According to MS2, neutral Mg on the Si site (site 1 of 2) in hexagonal Mg2Si in P-62m, hexagonal (54-atom supercell) has an average DOS within approximately ±0.4 eV of the Fermi level of 0.241 states/eV per atom.
According to r²SCAN, the (110) surface of BaSrMgIn in F-43m (11.7 Å film) has an average DOS within approximately ±0.2 eV of the Fermi level of 0.617 states/eV per atom.
At the r²SCAN level, I incorporated on the Se sublattice in trigonal HfPtS2Se2 in P-3m1, trigonal (sublattice concentration 1/8) (remark: doubtful: it includes the strain energy of another functional's geometry) shows an energy of substitution of 1.10 eV.
According to HSE, monoclinic Ba2HgPSb in P2_1/m, monoclinic has a formation enthalpy of -0.98 eV per atom.
At the EV93 level, trigonal Zr3NbAl2C2(11-20) surface in P3m1, trigonal (t_film = 8.1 Å) shows an average DOS within approximately ±0.2 eV of the Fermi level of 0.623 states/eV per atom.
According to HSE, Hf incorporated on the La sublattice (next to 3 Pt) in tetragonal La8IrPt5 in I-4, tetragonal (12.5% Hf doping) has an average DOS within approximately ±0.4 eV of the Fermi level of 0.587 states/eV per atom.
According to GGA-PBEsol, monoclinic ordered Sn0.125Si0.875 in P2_1/m, monoclinic has an average DOS within approximately ±0.4 eV of the Fermi level of 0.144 states/eV per atom.
According to CAM-B3LYP, Ti substituting for In in In2Ga2PAs3 in Amm2 (1 in 8) has a calculated widest gap in the density of states around E_F of 3.396 eV, a calculated energy separation between the highest filled and lowest empty states of 3.396 eV, a net spin magnetization integrated over the cell of 1 μB and a largest atomic spin magnetic moment of 0.892 μB.
At the OFR2 level, tetragonal BaMg2Au2 in I4/mmm, tetragonal shows an average DOS within approximately ±0.4 eV of the Fermi level of 0.501 states/eV per atom.
According to r²SCAN, orthorhombic Ir5Rh4(010) surface in Immm, orthorhombic (t_film = 8.1 Å) has a surface formation energy of 3.05 J m-2.
At the B1WC level, trigonal Pt2AgS3 in P-3m1, trigonal shows a V/N of 18.1 A^3/atom.
At the rVV10+U level, Mo incorporated on the Cr sublattice in trigonal SrMnCr2O8 in P-3, trigonal (sublattice concentration 1/6) (remark: not the ground state) shows a net spin magnetization integrated over the cell of 15 μB and a largest atomic spin magnetic moment of 4.471 μB.
At the mBEEF level, a neutral missing Ge atom (next to 3 Si and 1 Sn) in triclinic Si7Ge3Sn4 in P1, triclinic (28-atom cell, chemical potentials of the pure elements) (remark: doubtful: it includes the strain energy of another functional's geometry) shows an E_f of 1.30 eV.
According to r²SCAN, the (11-20) surface of YSc2S3 in P-3m1 (7.4 Å film) has a WF of 2.86 eV.
At the SG4 level, La substituting for K in K2HfTaO6 in Fm-3m (1 in 8) shows an average DOS within approximately ±0.4 eV of the Fermi level of 0.358 states/eV per atom.
At the PET-OMAD-S (machine-learned potential) level, hexagonal Cu5Si(10-10) surface in P-62m, hexagonal (t_film = 3.8 Å) shows a surface formation energy of 1.80 J m-2.
According to MACE-MPA-0 (machine-learned potential), rhombohedral YNi2Ga in R-3m, rhombohedral has a C44 of 36.43 GPa, a Voigt-Reuss-Hill Poisson ratio ν_VRH of 0.309, a longitudinal acoustic velocity (polycrystalline average) of 4.742 km s⁻¹, a S-wave velocity of the polycrystalline material of 2.494 km s⁻¹ and a Debye temperature (elastic) of 322.2 K.
At the GGA-PBEsol level, Pt incorporated on the Ru sublattice in cubic TaRuCoZn in F-43m, cubic (sublattice concentration 1/8) shows an energy of substitution of -0.10 eV.
According to GGA-PBEsol, a neutral missing O atom (next to 2 Cr and 1 Ge) in tetragonal CrGeO4 in I4_1md, tetragonal (36-atom cell, chemical potentials of the pure elements) has an E_f of 3.56 eV.
According to GGA-PBEsol, triclinic K2H2SSe in P-1, triclinic has an electron band mass of 0.36 m_0.
According to r²SCAN, tetragonal Y4CNO2 in I4/mmm, tetragonal has a length of lattice vector a of 4.910 Å and a c-axis lattice parameter of 9.740 Å.
At the WC level, tetragonal Rh4InSn6(001) surface in I-42m, tetragonal (t_film = 4.8 Å) shows a WF of 4.43 eV.
At the r²SCAN+SOC level, a neutral missing Pd atom in hexagonal La2PdSi3 in P6/mmm, hexagonal (24-atom cell, chemical potentials of the pure elements) shows an E_f of 2.36 eV.
At the TPSS level, a 2D sheet of monoclinic ordered Sb2S1.5Te1.5 in P2/m, monoclinic (1 ML) shows a CBM depth below vacuum of 4.92 eV.